adsorbate-free Pt(111), surface Pt atom (bonded to 9 Pt, and to C of the adsorbate; 0.2 Å above the adsorbate-free surface's top heavy atom; Pt-Pt 2.77 to 2.91 Å, Pt-adsorbate C 1.84 Å) beside reacted Mo(CO)6 (split into C5MoO5 (on Pt) and CO (on Pt)), adsorbed at a surface density of 0.94 × 10¹⁴ per cm² by PBEsol ΔSCF on r2SCAN+rVV10 geometries (remark: its lab check passed, but had no case like this; other products may be lower) => Pt 4f7/2 core-level binding energy (CLBE, Fermi-level reference, aligned to one measured peak) 72.18 eV, ΔBE(Pt 4f7/2) vs. the substrate peak 1.12 eV